Calculated properties

With r2SCAN meta-GGA, we obtain for a Ga atom (neighbours O at 1.82, 1.86, 1.86 and 1.96 Å; nearest metal In at 3.01 Å; 2.01 Å from the defect) at an O vacancy (charge +1; the missing O was bonded to 1 In, 1 Ga and 2 Zn; nearest metals In at 1.7 Å, Ga at 2.0 Å, Zn at 2.3 Å, Zn at 2.6 Å and Ga at 3.5 Å) in a-InGaZnO<sub>4</sub> obtained at a quenching rate of 3 K ps⁻¹ (remark: a learned potential made the glass; this form is never the stable one in HSE06) a net s spin on the atom (in its PAW sphere) of -0.002 electrons, a net p spin on the atom (in its PAW sphere) of -0.001 electrons and a net d spin on the atom (in its PAW sphere) of 0.004 electrons. With r2SCAN meta-GGA, we obtain for an In atom (neighbours O at 2.05, 2.15, 2.15, 2.26, 2.31 and 2.36 Å; nearest metal Zn at 3.02 Å; 5.19 Å from the defect) at an O vacancy (charge +1; the missing O was bonded to 1 In and 2 Zn; nearest metals Zn at 1.9 Å, In at 2.0 Å, Zn at 2.4 Å, Zn at 2.8 Å and In at 3.4 Å) in amorphous 1:1:2 indium-gallium-zinc oxide (remark: a learned potential made the glass; this form is never the stable one in HSE06) a net s spin on the atom (in its PAW sphere) of 0.005 electrons, a net p spin on the atom (in its PAW sphere) of 0.002 electrons and a net d spin on the atom (in its PAW sphere) of 0.001 electrons. With HSE06 on r2SCAN geometries, we obtain for an O atom (neighbours Ga at 1.83 Å (which has 4 O), Ga at 1.92 Å (3 O), Ga at 2.04 Å (5 O), Ga at 2.29 Å (6 O); 2.67 Å from the defect) at an O vacancy (charge +1; the missing O was bonded to 3 Ga; nearest metals Ga at 1.9 Å, Ga at 2.4 Å, Ga at 3.0 Å, Ga at 3.2 Å and Ga at 3.7 Å) in Ga<sub>2</sub>O<sub>3</sub> in the amorphous phase (remark: a learned potential made the glass; this form is never the stable one in HSE06) a net s spin on the atom (in its PAW sphere) of 0.008 electrons and a net p spin on the atom (in its PAW sphere) of 0.063 electrons. With HSE06 on r2SCAN geometries, we obtain for a Ga atom (neighbours O at 1.84, 1.86 and 1.86 Å; nearest metal Ga at 2.85 Å; 1.84 Å from the defect) with the most spin in its sphere at an O vacancy holding one H (charge 0; as H on metal; the missing O was bonded to 3 Ga; nearest metals Ga at 1.8 Å, Ga at 1.8 Å, Ga at 2.0 Å, Ga at 3.5 Å and Zn at 3.5 Å) in amorphous 1:3:2 indium-gallium-zinc oxide (remark: a learned potential made the glass; it may ionize in a larger cell; this form is never the stable one in HSE06) a net s spin on the atom (in its PAW sphere) of 0.080 electrons, a net p spin on the atom (in its PAW sphere) of 0.085 electrons and a net d spin on the atom (in its PAW sphere) of 0.010 electrons. Calculations on a Zn atom (neighbours O at 1.92, 1.96, 1.98 and 2.01 Å; nearest metal Zn at 2.92 Å; 4.99 Å from the defect) at an O vacancy (charge +1; the missing O was bonded to 2 Ga and 1 Zn; nearest metals Ga at 1.9 Å, Ga at 1.9 Å, Ga at 3.5 Å, Ga at 3.6 Å and Zn at 3.6 Å) in amorphous oxide of Ga and Zn in the atomic ratio 1:1 with HSE06 on r2SCAN geometries (remark: a learned potential made the glass; the structure isn't a minimum in HSE06; this form is never the stable one in HSE06) yield a net s spin on the atom (in its PAW sphere) of 0.002 electrons, a net p spin on the atom (in its PAW sphere) of 0.003 electrons and a net d spin on the atom (in its PAW sphere) of 0.003 electrons. Calculations on an H atom (neighbours In at 1.86 Å (which has 5 O), In at 1.93 Å (5 O); nearest O at 2.47 and 2.51 Å) at an O vacancy holding one H (charge 0; as H on metal; the missing O was bonded to 3 In; nearest metals In at 1.6 Å, In at 2.1 Å, In at 2.4 Å, In at 3.1 Å and In at 3.8 Å) in In<sub>2</sub>O<sub>3</sub> in the amorphous phase with LAK on r2SCAN geometries (remark: a learned potential made the glass; this form is never the stable one in HSE06) yield a net s spin on the atom (in its PAW sphere) of 0.003 electrons. Calculations on an In atom (neighbours O at 2.12, 2.15, 2.19, 2.26 and 2.32 Å; nearest metal Zn at 3.04 Å; 2.18 Å from the defect) with the most spin in its sphere at an O vacancy (charge +1; the missing O was bonded to 2 In and 3 Zn; nearest metals Zn at 1.9 Å, In at 2.2 Å, Zn at 2.4 Å, Zn at 2.6 Å and In at 2.6 Å) in amorphous oxide of In and Zn in the atomic ratio 1:1 with r2SCAN meta-GGA (remark: a learned potential made the glass; it may ionize in a larger cell; this form is never the stable one in HSE06) yield a net s spin on the atom (in its PAW sphere) of 0.058 electrons, a net p spin on the atom (in its PAW sphere) of 0.048 electrons and a net d spin on the atom (in its PAW sphere) of 0.009 electrons. With LAK on r2SCAN geometries, we obtain for a Zn atom (neighbours O at 1.90, 1.95, 2.02 and 2.08 Å; nearest metal Zn at 2.99 Å; 4.97 Å from the defect) at an O vacancy (charge +1; the missing O was bonded to 2 Ga and 2 Zn; nearest metals Ga at 1.7 Å, Zn at 2.4 Å, Zn at 2.7 Å, Ga at 2.9 Å and Zn at 3.3 Å) in amorphous oxide of Ga and Zn in the atomic ratio 1:2 (remark: a learned potential made the glass; it may ionize in a larger cell; this form is never the stable one in HSE06) a net s spin on the atom (in its PAW sphere) of 0.001 electrons, a net p spin on the atom (in its PAW sphere) of 0.001 electrons and a net d spin on the atom (in its PAW sphere) of 0.001 electrons. Calculations on a Ga atom (neighbours O at 1.88, 1.89 and 1.91 Å; nearest metal Zn at 2.82 Å; 1.59 Å from the defect) with the most spin in its sphere at an O vacancy (charge +1; the missing O was bonded to 1 In and 2 Ga; nearest metals Ga at 1.6 Å, Ga at 2.8 Å, In at 2.8 Å, In at 2.9 Å and Zn at 3.2 Å) in amorphous 1:2:1 indium-gallium-zinc oxide with r2SCAN meta-GGA (remark: a learned potential made the glass; this form is never the stable one in HSE06) yield a net s spin on the atom (in its PAW sphere) of 0.163 electrons, a net p spin on the atom (in its PAW sphere) of 0.128 electrons and a net d spin on the atom (in its PAW sphere) of -0.002 electrons. Calculations on a Ga atom (neighbours O at 1.88, 1.89, 1.89 and 1.89 Å; nearest metal Ga at 2.99 Å; 1.97 Å from the defect) at an O vacancy (charge +1; the missing O was bonded to 3 Ga; nearest metals Ga at 1.8 Å, Ga at 2.0 Å, Ga at 2.3 Å, Ga at 3.2 Å and Ga at 3.7 Å) in amorphous oxide of Ga and Zn in the atomic ratio 5:1 with r2SCAN meta-GGA (remark: a learned potential made the glass; this form is never the stable one in HSE06) yield a net s spin on the atom (in its PAW sphere) of 0.014 electrons, a net p spin on the atom (in its PAW sphere) of 0.013 electrons and a net d spin on the atom (in its PAW sphere) of 0.007 electrons. With LAK on r2SCAN geometries, we obtain for an O atom (neighbours Zn at 2.12 Å (which has 5 O), In at 2.13 Å (4 O), In at 2.15 Å (4 O); 2.11 Å from the defect) at an O vacancy (charge +1; the missing O was bonded to 2 In and 2 Zn; nearest metals Zn at 2.0 Å, In at 2.0 Å, In at 2.1 Å, Zn at 2.2 Å and Zn at 3.1 Å) in amorphous 5:1:6 indium-gallium-zinc oxide (remark: a learned potential made the glass; it may ionize in a larger cell; this form is never the stable one in HSE06) a net s spin on the atom (in its PAW sphere) of 0.006 electrons and a net p spin on the atom (in its PAW sphere) of 0.070 electrons. Calculations on a Ga atom (neighbours O at 1.90, 1.92, 1.97, 1.99 and 2.03 Å; nearest metal Ga at 2.85 Å; 4.62 Å from the defect) at interstitial H (charge 0; as unbonded H; nearest metals Ga at 2.2 Å, Ga at 2.9 Å, Ga at 3.0 Å, Ga at 3.1 Å and Ga at 3.1 Å) in amorphous In-Ga oxide (In:Ga = 1:5) with HSE06 on r2SCAN geometries (remark: a learned potential made the glass; this form is never the stable one in HSE06) yield a net s spin on the atom (in its PAW sphere) of 0.001 electrons, a net p spin on the atom (in its PAW sphere) of 0.001 electrons and a net d spin on the atom (in its PAW sphere) of 0.000 electrons. Calculations on an O atom (neighbours Zn at 1.95 Å (which has 4 O), Zn at 1.98 Å (4 O), Zn at 2.02 Å (4 O), Zn at 2.03 Å (4 O); 2.31 Å from the defect) at interstitial H (charge 0; as H on metal; nearest metals Zn at 1.7 Å, Zn at 1.7 Å, Zn at 2.4 Å, Zn at 2.7 Å and Zn at 2.8 Å) in amorphous oxide of In and Zn in the atomic ratio 1:5 with r2SCAN meta-GGA (remark: a learned potential made the glass; this form is never the stable one in HSE06) yield a net s spin on the atom (in its PAW sphere) of 0.006 electrons and a net p spin on the atom (in its PAW sphere) of 0.142 electrons.